Task: estimate the PBEsol+D3(BJ) result for monoclinic Bi2Sb4SeTe8 (C2/m, monoclinic) (remark: doubtful: it includes the strain energy of another functional's geometry).
Answer: ΔH_f -0.13 eV/atom

Q: What does TM give for Ge substituting for C (site 3 of 8) in WSiC2 (R3m) (3.12% Ge) (remark: doubtful: the cells may differ in a second way, such as a distortion that only some of them made, so their differences needn't come from the stated change)?
A: The mean density of states in a window of roughly ±0.4 eV centred on E_F is 0.276 states/eV per atom.